SevenNet-0 (machine-learned potential) gives Al2YScAs4 [I4/mmm] a VRH shear modulus G of 27.16 GPa, a modulus of elasticity (Hill average) of 73.46 GPa, a C11 of 170.2 GPa, a C12 of 47.70 GPa, a C13 of 38.06 GPa and a C33 of 158.3 GPa.
r2SCAN+D3(BJ) predicts that GaCa6N5 [P63/mcm] has a C13 of 32.22 GPa, a C33 of 169.0 GPa, a C44 of 17.88 GPa and a Poisson's ratio (Voigt–Reuss–Hill average) of 0.308.
DFT-PBEsol gives ordered Hf0.8Zr0.2O2 [C2/m] (remark: doubtful) an electron band mass of 0.94 m0.
DFT-PBE predicts that Mn2Ba2Sb2O [P63/mmc] (uniaxial strain ε = -1% along [0001]) has a density of states within about 0.4 eV of the Fermi energy of 0.348 states/eV per atom, a spin polarization P close to the Fermi level of -22.26 %, a maximum local spin moment of 4.137 μ_B, a strain energy of 0.549 meV per atom and a uniaxial stress (tension positive) of -0.554 GPa.
DFT-PBE gives sphalerite (zinc monosulfide) a computed electronic band gap of 2.24 eV. In experiments on it, the band gap is 3.54 eV (zincblende, 300 K, direct).
DFT-r2SCAN predicts that a sheet of TiSeTe (remark: doubtful) has an electron affinity of 5.24 eV.
EAM (force field) predicts that WMo [Cmmm] has a mean atomic volume of 15.8 A^3/atom.
RPBE predicts that Al2CuPt [P4/mmm] has a density of states within about 0.2 eV of the Fermi energy of 0.291 states/eV per atom and a Fermi-surface average of v_F of 7.911 10⁵ m/s.
HSE06@PBE predicts that tungsten(IV) sulfide [P63/mmc] has a computed electronic band gap of 1.34 eV. In experiments on it, the band gap is 1.4 eV (2H, bulk, indirect).
DFT-PBE predicts that Li2TaNbO6 [P4/m] has an enthalpy of formation of -2.57 eV per atom.
SevenNet-l3i5 (machine-learned potential) predicts that In2CO [P3m1] has a C44 of 41.56 GPa, a Poisson's ratio (Voigt–Reuss–Hill average) of 0.327, a polycrystalline longitudinal sound velocity of 4.755 km/s, an isotropic aggregate V_S of 2.413 km/s and a θ_D^el of 314.3 K.
PET-OMAD-S (machine-learned potential) gives Si2CGe [P3m1] (ε_biax = -1% in the (0001) plane) a mean atomic volume of 14.8 A^3/atom.
DFT-PBEsol gives ordered Ta0.5Nb0.5N [C2/m] (ε_biax = -1.5% in the (001) plane) a mean atomic volume of 10.2 A^3/atom.
SevenNet-l3i5 (machine-learned potential) gives NbCu2N2Br [P-6m2] (remark: without LO-TO splitting) a highest optical phonon frequency at Γ of 497 cm-1.
PW91 predicts that CoRhRuNb [Pmmm] has a density of states within about 0.2 eV of the Fermi energy of 0.887 states/eV per atom and a Fermi-surface average of v_F of 4.044 10⁵ m/s.
PET-MAD-S 1.6 (machine-learned potential) gives PbC [P-6m2] an E − E(R-3m) of 1052 meV per atom.
DFT-PBE gives a sheet of Nb2CS2 (+2% uniaxial strain along a shortest lattice vector) a density of states within about 0.2 eV of the Fermi energy of 0.287 states/eV per atom.
DFT-HSE06 predicts that SnCdCu2O4 [P-3m1] (ε_biax = +1.5% in the (0001) plane) has a maximum local spin moment of 0.218 μ_B.
DFT-r2SCAN predicts that GeSi7C7Sn [P3m1] (uniaxial strain ε = -0.5% along [0001]) has a density of states within about 0.4 eV of the Fermi energy of 0.123 states/eV per atom.
PET-OMat-S+D3(BJ) (machine-learned potential) predicts that BiSrO2I [Cmcm] has a VRH shear modulus G of 25.19 GPa, a modulus of elasticity (Hill average) of 62.55 GPa, a Poisson's ratio (Voigt–Reuss–Hill average) of 0.241, a polycrystalline longitudinal sound velocity of 3.334 km/s, an isotropic aggregate V_S of 1.946 km/s and a θ_D^el of 226.8 K.
DFT-r2SCAN predicts that ordered Sn0.5Si0.25Ge0.25O2 [Cmmm] (under 4 GPa) has a computed lowest direct bandgap of 2.369 eV.
DFT-r2SCAN gives Mg2PBr [P-6m2] a unit-cell parameter a of 4.586 Å, a length of lattice vector c of 5.338 Å, a D_calc of 2.724 g cm⁻³ and an average nearest-neighbor distance of 2.648 Å.
bond-order (force field) gives Cd3SeTe2 [I-4m2] (ε_biax = -0.8% in the (001) plane) a strain energy of 0.691 meV per atom and an average in-plane stress (σ_xx + σ_yy)/2 (tensile > 0) of -0.440 GPa.
PBE+U gives BaAl2SnO6 [R32] a mean atomic volume of 11.4 A^3/atom.